{"formula": "YAl3N4", "sg": "Cm", "case": "In_Y, an ordered alloy", "xc": "HSE", "remark": "this charge state isn't settled", "distance from the In atom to its nearest neighbour, N (charge +1) [Å]": 2.08, "displacement of the In atom from the lattice site (charge +1) [Å]": 0.16, "distance from the In atom to its nearest neighbour, N (charge 0) [Å]": 2.07, "displacement of the In atom from the lattice site (charge 0) [Å]": 0.05}
{"formula": "h-BN", "sg": "P63/mmc", "case": "In on B's site", "xc": "r2SCAN+rVV10", "remark": "this charge state isn't settled", "distance from the In atom to its nearest neighbour, N (charge +2) [Å]": 2.06, "displacement of the In atom from the lattice site (charge +2) [Å]": 1.34}
{"formula": "ScAl7N8", "sg": "Cm", "case": "In on Al's site, an ordered alloy, on the 2a site with 4 N neighbours at a mean 1.91 Å", "xc": "HSE", "remark": "this charge state isn't settled", "distance from the In atom to its nearest neighbour, N (charge -2) [Å]": 2.20, "displacement of the In atom from the lattice site (charge -2) [Å]": 0.17}
{"formula": "2H-AlN", "case": "In_Al", "xc": "HSE", "distance from the In atom to its nearest neighbour, N (charge 0) [Å]": 2.09, "displacement of the In atom from the lattice site (charge 0) [Å]": 0.00}
{"formula": "α-Si3N4", "sg": "P31c", "case": "In_Si, on the 6c site with 4 N neighbours at a mean 1.74 Å", "xc": "r²SCAN", "distance from the In atom to its nearest neighbour, N (charge +1) [Å]": 2.05, "displacement of the In atom from the lattice site (charge +1) [Å]": 1.64, "distance from the In atom to its nearest neighbour, N (charge 0) [Å]": 1.98, "displacement of the In atom from the lattice site (charge 0) [Å]": 0.21, "distance from the In atom to its nearest neighbour, N (charge -1) [Å]": 2.00, "displacement of the In atom from the lattice site (charge -1) [Å]": 0.12}